Computed values

HfSnSe₂Te₂, 2D slab, in-plane εxx = εyy = -1% | MACE-MPA-0 (machine-learned potential) | E(ε) − E(0) 1.795 meV atom⁻¹ | mean in-plane stress (σxx + σyy)/2 (negative in compression) -0.631 N/m